DFT results

Calculations on La6PdCl11 [C2/m] with r2SCAN+rVV10 yield a volume of 27.8 Å^3/atom.
Calculations on Tm6PuO12 [R-3] with r²SCAN yield a magnetic moment at the plutonium sites with 4f moments omitted of 2.05 Bohr magnetons.
With r2SCAN+rVV10 shifted to the HSE06 gap, we obtain for AcHTe [P-6m2] a refractive index n (λ → ∞) of 2.68, a high-frequency dielectric constant ε_∞ of 7.19, a n at 589 nm of 2.90, a long-wavelength Δn of 0.090, a birefringence Δn at 589 nm of 0.097 and a V-number of 9.6.
Calculations on Bi₂SF₄ [P4₂/mnm, No. 136] with r²SCAN yield a volume of 14.8 Å^3/atom.
With r2SCAN+rVV10, we obtain for CsLiPaCl₆ [P-31c, No. 163] a Pa magnetic moment of 0.93 Bohr magnetons.
Calculations on La5CeP6 [C2/m] with r2SCAN+rVV10 yield a Ce magnetic moment of 0.80 Bohr magnetons.
With r²SCAN, we obtain for SrZnAl₂ [Cmcm, No. 63] a volume of 22.8 Å^3/atom.
Calculations on V₂CoRhGe₂ [Pm, No. 6] with r²SCAN yield a 11 component of the elastic stiffness tensor in Voigt notation of 299 GPa, a 12 component of the elastic stiffness tensor in Voigt notation of 139 GPa, a 13 component of the elastic stiffness tensor in Voigt notation of 129 GPa, a 22 component of the elastic stiffness tensor in Voigt notation of 293 GPa, a 23 component of the elastic stiffness tensor in Voigt notation of 129 GPa and a 33 component of the elastic stiffness tensor in Voigt notation of 312 GPa.
With r²SCAN, we obtain for TiNiAl₅ [P4/mmm, No. 123] (remark: metallic, and in good metals electrons carry most of the heat) a bulk modulus divided by modulus of rigidity of 1.67, a longitudinal sound velocity of 7.57 km s⁻¹, a transverse elastic wave velocity v_t of 4.37 km s⁻¹, an average sound velocity of 4.85 km s⁻¹, a Debye temperature θ_D of 583 K and an amorphous limit of the lattice thermal conductivity of 1.5 W/(m K).
With r²SCAN, we obtain for TbMoB4 [Pbam] an electron DOS mass m_de of 1.6 m_e, an effective density of states for electrons at T = 300 K of 5.1e+19 cm⁻³, a spacing of the two lowest CBs of 0.05 eV, a m_h of 0.45 m_e, a hole DOS effective mass of 1.1 m_e and an effective valence band density of states (300 K) of 3.1e+19 cm⁻³.
Calculations on SrGa2O4 [Ama2] with r2SCAN shifted to the HSE06 gap yield a refractive index n (λ → ∞) of 1.73, a high-frequency dielectric constant ε_∞ of 3.00, a n at 589 nm of 1.76, a long-wavelength Δn of 0.037, a birefringence Δn at 589 nm of 0.038 and a V-number of 41.
Calculations on Ca₃Rh₂Zn₄ [C2/m, No. 12] with r²SCAN yield an orbital-resolved DOS at E_F for Ca 3d (eV⁻¹ per Ca atom) of 0.30, an orbital-resolved DOS at E_F for Rh 4d (eV⁻¹ per Rh atom) of 0.32 and an orbital-resolved DOS at E_F for Zn 3d (eV⁻¹ per Zn atom) of 0.007.
With r²SCAN, we obtain for Na₂BaTiO₄ [I-42m, No. 121] a conduction-band effective mass of 0.71 m_e.
As measured, Li2SiO3 (Cmc21) has a refractive index of 1.591 (single crystal, at 589 nm, in the basal plane) and a refractive index of 1.599 (at 589 nm, along c). With r2SCAN shifted to the HSE06 gap, we obtain for Li₂SiO₃ [Cmc2₁, No. 36] an index of refraction for a-polarized light (589 nm) of 1.60, a RI at 589 nm (along b) of 1.58 and a refractive index along the c axis at 589 nm of 1.59.
Calculations on HfMnSb₂ [P-3m1, No. 164] with r²SCAN yield a formation energy from the elements of -0.44 eV per atom.
With r²SCAN, we obtain for TiRh₃Ga₂ [Cmmm, No. 65] an imaginary part of the interband dielectric function at 3 eV of 22 and an imaginary part of the interband dielectric function at 5 eV of 9.4.